Calculated properties

Q: What does WC give for ZnMg₅S₆ (C2/m, No. 12) (+2% uniaxial deformation along [100])?
A: The CBM effective mass is 0.36 m_0.

Task: estimate the WC result for zincblende indium phosphide (+2% uniaxial deformation along [111]).
Answer: CBM effective mass 0.04 m_0
Measurements on unstrained InP (zincblende, F-43m) find an electron mass of 0.075 m_e (298 K).

Task: estimate the GFN1-xTB (tight binding) result for GeSi₂ (Imma, No. 74) (at 1.5 GPa) (remark: doubtful: the gap is so narrow that the bands may be inverted).
Answer: CBM effective mass 0.37 m_0

Q: What does PBE give for CuGaAsCl (I212121) (remark: doubtful: the gap is so narrow that the bands may be inverted)?
A: The CBM effective mass is 0.08 m_0.

Task: estimate the PBEsol result for In7AlP7As (Pm) (+1% biaxial strain in the (001) plane).
Answer: CBM effective mass 0.05 m_0

Q: What does PBEsol give for GaAlSc₂P₄ (P3m1, No. 156)?
A: The CBM effective mass is 1.57 m_0.

Q: What does WC give for NbLi₂AsO₆ (R3, No. 146)?
A: The CBM effective mass is 1.06 m_0.

Q: What does r²SCAN+rVV10 give for TaY₃O₇ (Cmcm, No. 63) (keeping the Sc₃TaO₇ lattice)?
A: The CBM effective mass is 1.14 m_0.

Task: estimate the r2SCAN result for Pb2TiSnO6 (Pmm2).
Answer: CBM effective mass 0.65 m_0

Task: estimate the mBJ result for InB₃N₄ (Imm2, No. 44) (at 3 GPa).
Answer: CBM effective mass 0.51 m_0

Q: What does GLLB-SC give for a freestanding sheet of CaH₄ZnO₄ (-0.5% in-plane biaxial strain)?
A: The CBM effective mass is 0.59 m_0.

Task: estimate the PBE result for Al₂GaInO₆ (R3, No. 146) (+1.2% (0001) biaxial strain).
Answer: CBM effective mass 0.28 m_0

Q: What does r²SCAN+D3(BJ)-ATM give for Mo₂V₂O₁₁ (R3̄m, No. 166)?
A: The CBM effective mass is 0.70 m_0.

Q: What does GFN1-xTB (tight binding) give for InB₇N₈ (Cmm2, No. 35) (at 2 GPa)?
A: The CBM effective mass is 1.18 m_0.

Q: What does GLLB-SC give for ordered Cd₀.₂₅Zn₀.₇₅S (P4̄3m, No. 215)?
A: The CBM effective mass is 0.20 m_0.

Task: estimate the PBEsol result for 6H-silicon carbide (P6₃mc, No. 186) (+0.8% (0001) biaxial strain).
Answer: CBM effective mass 0.50 m_0
When unstrained SiC (6H, P63mc) is measured, the electron mass is 0.61 m_e.

Task: estimate the PBEsol result for ordered GaAs₀.₅P₀.₅ (Cm, No. 8) (+1% uniaxial deformation along [001]).
Answer: CBM effective mass 0.09 m_0

Task: estimate the GFN1-xTB (tight binding) result for AlB₅N₆ (P6̄2m, No. 189) (-4.5% uniaxial deformation along [11̄00]) (remark: doubtful).
Answer: CBM effective mass 1.21 m_0

Q: What does PBEsol give for Pt₂RbCs₃Cl₁₂ (P4̄m2, No. 115) (+6.75% [001]/[100] shear strain) (remark: doubtful)?
A: The CBM effective mass is 0.98 m_0.

Task: estimate the PBE result for HfZrTi2O8 (C2/m) (+1% biaxial strain in the (100) plane).
Answer: CBM effective mass 0.98 m_0

Q: What does LDA give for a freestanding sheet of SbNbC₂ (uniaxially strained in-plane by -2.4%, normal to a shortest lattice vector)?
A: The CBM effective mass is 0.25 m_0.

Task: estimate the RPBE result for a sheet of Cd3ZnCl8.
Answer: CBM effective mass 0.46 m_0

Q: What does PBEsol give for HgCd₂MgTe₄ (Pm, No. 6) (-2.25% uniaxial deformation along [010])?
A: The CBM effective mass is 0.06 m_0.

Q: What does PBEsol give for Ruddlesden–Popper Sn₂Ba₃O₇?
A: The CBM effective mass is 0.36 m_0.